DFT results

formula, space group, theory, result
MoPd₁₂Sn₃, "P4/mmm, #123", r2SCAN, "Sn 5p PDOS per atom integrated over occupied states 2.4; tin 5p band centre (filled states only, Fermi level at zero) -4.49 eV"
La₅FeAg₂, "Pbam, #55", r2SCAN, "Ag 4d PDOS per atom integrated over occupied states 9.7; silver 4d band centre (filled states only, Fermi level at zero) -5.16 eV"
Tb₅CoSb₂, "Pnma, #62", r2SCAN+rVV10, "Tb 5d PDOS per atom integrated over occupied states 2.2; terbium 5d band centre (filled states only, Fermi level at zero) -1.93 eV; Co 3d PDOS per atom integrated over occupied states 7.9; cobalt 3d band centre (filled states only, Fermi level at zero) -1.77 eV; Sb 5s PDOS per atom integrated over occupied states 1.5; antimony 5s band centre (filled states only, Fermi level at zero) -9.87 eV"
Cs₃OsH₇, "Fmm2, #42", r2SCAN, Cs 5p PDOS per atom integrated over occupied states 6.0; band center ε_5p − E_VBM of occupied Cs states -9.30 eV; Os 5d PDOS per atom integrated over occupied states 7.3; band center ε_5d − E_VBM of occupied Os states -1.76 eV; H 1s PDOS per atom integrated over occupied states 1.3; band center ε_1s − E_VBM of occupied H states -3.20 eV
HfAuZn, "P6₃/mmc, #194", r2SCAN, "Hf 5d PDOS per atom integrated over occupied states 3.4; hafnium 5d band centre (filled states only, Fermi level at zero) -2.51 eV; Au 5d PDOS per atom integrated over occupied states 9.6; gold 5d band centre (filled states only, Fermi level at zero) -5.46 eV; Zn 3d PDOS per atom integrated over occupied states 9.9; zinc 3d band centre (filled states only, Fermi level at zero) -7.68 eV"
NbNi₂Zn, "Fm3̄m, #225", r2SCAN, "Nb 4d PDOS per atom integrated over occupied states 4.6; niobium 4d band centre (filled states only, Fermi level at zero) -2.96 eV; Ni 3d PDOS per atom integrated over occupied states 8.8; nickel 3d band centre (filled states only, Fermi level at zero) -2.24 eV; Zn 3d PDOS per atom integrated over occupied states 9.9; zinc 3d band centre (filled states only, Fermi level at zero) -7.31 eV"
Ag6RhF8, R-3m, r2SCAN, "Ag 4d PDOS per atom integrated over occupied states 9.9; silver 4d band centre (filled states only, Fermi level at zero) -2.61 eV; Rh 4d PDOS per atom integrated over occupied states 7.0; rhodium 4d band centre (filled states only, Fermi level at zero) -2.52 eV; F 2p PDOS per atom integrated over occupied states 5.6; fluorine 2p band centre (filled states only, Fermi level at zero) -4.68 eV"
KCoPO4·H2O, Pc, r2SCAN+U, P 3p PDOS per atom integrated over occupied states 1.1; band center ε_3p − E_VBM of occupied P states -5.46 eV; O 2p PDOS per atom integrated over occupied states 5.1; band center ε_2p − E_VBM of occupied O states -3.63 eV
LaPd₄CuSn₂, "R3̄m, #166", r2SCAN, "Cu 3d PDOS per atom integrated over occupied states 9.8; copper 3d band centre (filled states only, Fermi level at zero) -2.44 eV; Sn 5s PDOS per atom integrated over occupied states 1.4; tin 5s band centre (filled states only, Fermi level at zero) -8.07 eV; Sn 5p PDOS per atom integrated over occupied states 2.8; tin 5p band centre (filled states only, Fermi level at zero) -3.45 eV"
Ca₄Cu₃Si, "Pmm2, #25", r2SCAN, "Cu 3d PDOS per atom integrated over occupied states 9.8; copper 3d band centre (filled states only, Fermi level at zero) -3.12 eV; Si 3p PDOS per atom integrated over occupied states 4.1; silicon 3p band centre (filled states only, Fermi level at zero) -2.06 eV"
Cr₃C, "Pnma, #62", r2SCAN, "Cr 3d PDOS per atom integrated over occupied states 5.1; chromium 3d band centre (filled states only, Fermi level at zero) -2.44 eV; C 2p PDOS per atom integrated over occupied states 3.3; carbon 2p band centre (filled states only, Fermi level at zero) -5.20 eV"
Ga4Al3, P63/m, r2SCAN, "Ga 4s PDOS per atom integrated over occupied states 1.2; gallium 4s band centre (filled states only, Fermi level at zero) -5.62 eV; Ga 4p PDOS per atom integrated over occupied states 1.9; gallium 4p band centre (filled states only, Fermi level at zero) -4.07 eV; Al 3p PDOS per atom integrated over occupied states 1.9; aluminum 3p band centre (filled states only, Fermi level at zero) -4.25 eV"